When arsenic incorporated on the tellurium sublattice in paratellurite (tellurium dioxide) (dopant-favourable growth limit, (Δμ_As, Δμ_Te) = (-1.24, -0.61) eV with respect to the elements) is calculated with r²SCAN with HSE06 band edges (remark: not checked against measurements), the E_form at the VBM (q = +1) is -0.13 eV, the E_form at the VBM (q = -1) is 2.65 eV and the formation energy ΔEf with the Fermi level at the center of the bandgap is 0.57 eV.
When sulfur incorporated on the oxygen sublattice in A-type lanthana (site 1a (6 La, 6 O neighbours, ⟨d⟩ = 2.94 Å), growth regime that favours it most, Δμ(S) = -5.01 eV, Δμ(O) = -6.12 eV) is calculated with r²SCAN with HSE06 band edges (remark: not checked against measurements), the E_form at the VBM (q = 0) is 1.10 eV and the formation energy ΔEf with the Fermi level at the center of the bandgap is 1.10 eV.
When Mg on Si's site in Si2ON2 in Cmc21 (in the growth that favours it most, with chemical potentials relative to the elements of -2.26 eV for Mg and -1.6 eV for Si) is calculated with r²SCAN with HSE06 band edges + a polaron self-interaction correction (remark: not checked against measurements), the E_form at the VBM (q = -1) is 7.27 eV.
When zinc incorporated on the aluminum sublattice in luzonite Ga3AlAs4 (ordered alloy, under the most favorable growth conditions for the defect, Δμ_Zn = -0.22 eV and Δμ_Al = -1.03 eV relative to the elemental phases) is calculated with r²SCAN with HSE06 band edges (remark: not checked against measurements), the E_form at the VBM (q = -1) is 0.68 eV and the formation energy ΔEf with the Fermi level at the center of the bandgap is -0.16 eV.
When cadmium incorporated on the gallium sublattice in monoclinic gallium(III) oxide (Wyckoff 4i, first shell of 6 O, mean neighbour distance 2.00 Å, at the chemical-potential limit most favourable to the defect (Cd: -1.51 eV, Ga: -3.57 eV, zero = pure element)) is calculated with r²SCAN with HSE06 band edges (remark: not checked against measurements), the E_form at the VBM (q = -1) is 3.70 eV and the formation energy ΔEf with the Fermi level at the center of the bandgap is 1.61 eV.
When arsenic incorporated on the oxygen sublattice in baddeleyite (zirconium dioxide) (4e Wyckoff site, 3 Zr + 1 O neighbours, mean distance 2.21 Å, chemical potentials set to the elemental phases) is calculated with DFT-HSE06 (remark: an unsure finite-size correction; not checked against measurements), the E_form at the VBM (q = +5) is -5.11 eV.
We ran r²SCAN+rVV10 with HSE06 band edges on a tantalum interstitial in hexagonal boron nitride (best-case growth conditions for incorporation, μ_Ta = -0.92 eV with the elemental standard state as zero) (remark: a lower state may be missing; not checked against measurements) and found that its E_form at the VBM (q = +1) is 3.82 eV, its E_form at the VBM (q = 0) is 6.83 eV, its E_form at the VBM (q = -1) is 11.38 eV and its formation energy ΔEf with the Fermi level at the center of the bandgap is 6.58 eV.
When silicon incorporated on the oxygen sublattice in cubic STO in Pm-3m (dopant-favourable growth limit, (Δμ_Si, Δμ_O) = (-0.59, -5.03) eV with respect to the elements) is calculated with r²SCAN with HSE06 band edges + a hydrogenic model with r²SCAN's band mass (remark: the perfect host is probably unstable at 0 K; not checked against measurements), the E_form at the VBM (q = +1) is 2.31 eV and the E_form at the VBM (q = 0) is 5.64 eV.